| crystal | symmetry | functional | result |
|---|---|---|---|
| Ti4Ni2Al5 | P2/m | r²SCAN | 400–700 nm absorption cross section per volume of a sphere in water in the small-particle limit 15 μm²/μm³; 700–1350 nm absorption cross section per volume of a sphere in water in the small-particle limit 4.3 μm²/μm³ |
| CsYIn2Cl6 | R3 | r2SCAN+rVV10 | per-atom electron population of the occupied Cl(3p) states 5.5; chlorine 3p band centre (filled states only, valence band top at zero) -2.43 eV |
| KH5 | Imm2 | r2SCAN shifted to the HSE06 gap | long-wavelength refractive index 1.59; optical permittivity ε_opt 2.52; index of refraction at 589 nm 1.63; Δn (long-wavelength limit) 0.165; birefringence Δn at 589 nm 0.197; νd 18 |
| CsUO2(SeO3)Cl | P21/c | r2SCAN shifted to the HSE06 gap | refractive index at 589 nm for light polarized along c 1.73; refractive index at 589 nm for light polarized along b 1.77; index of refraction for 589 nm light polarized perpendicular to the bc-plane 1.81 |
| Rb2Sc2PaS6 | C2/m | HSE06 | computed smallest direct band-gap energy Eg,dir 1.66 eV |
| CsLi2UCl6 | C2/c | r2SCAN+U | U magnetic moment 2.69 μ_B |
| FeGaF5 | Immm | r2SCAN+U | dE_g/dP 22.3 meV/GPa; computed slope of Eg versus the natural logarithm of volume -2.29 eV; computed volume deformation potential of the minimum direct band gap -2.29 eV; volume dependence of the magnetic moment, ∂ln m/∂ln V 0.01; inverse volume compressibility 103 GPa |
| BaCuO2Br | Cmcm | r²SCAN | EFG tensor eigenvalue Vzz for Br 2.25 ×10²¹ V/m²; EFG asymmetry parameter η at the Br site 0.03; magnitude of the Br quadrupole coupling constant 16.8 MHz; highest pure quadrupole resonance frequency of bromine 8.42 MHz |
| Mg2ZnTe3 | Cc | r2SCAN+rVV10 | elastic tensor component C44 14.4 GPa; elastic tensor component C55 13.8 GPa; elastic tensor component C66 18.1 GPa; elastic tensor component C15 6.3 GPa; elastic tensor component C25 -5.6 GPa; elastic tensor component C35 -0.1 GPa |
| Ba4Ir6O19 | I23 | HSE06 | me* 8.10 m_e |
| CaLa5Ga6 | Cmmm | r²SCAN | per-atom electron population of the occupied La(5d) states 2.2; La 5d-band center vs. EF (occupied states) -1.94 eV; per-atom electron population of the occupied La(4f) states 0.2; La 4f-band center vs. EF (occupied states) -0.99 eV; per-atom electron population of the occupied Ga(4s) states 1.3; Ga 4s-band center vs. EF (occupied states) -5.86 eV |
| Y4O | Pm-3m | r²SCAN | formation energy per atom -1.15 eV/atom |
| Rb2LiGaSb2 | Ibam | r2SCAN+rVV10 | hole mass along the a-axis 0.35 m_e; c-axis hole effective mass 0.68 m_e; mh* along b 10 m_e |
| Ca4Ta2O9 | P21/c | r²SCAN | ΔE_hull 0.0 meV per atom; cohesive energy Ec 6.66 eV/atom; theoretical density 5.79 g/cm³; formation energy E_f calculated with spin–orbit coupling (SOC) -3.341 eV/atom |
| HfIrAl | Cmcm | r²SCAN | PDOS(EF) of hafnium 5d orbitals per eV per atom of Hf 0.50; PDOS(EF) of iridium 5d orbitals per eV per atom of Ir 0.30; PDOS(EF) of aluminum 3p orbitals per eV per atom of Al 0.32 |
| MnFe14Ge | Cmmm | r²SCAN | formation energy per atom 0.00 eV/atom |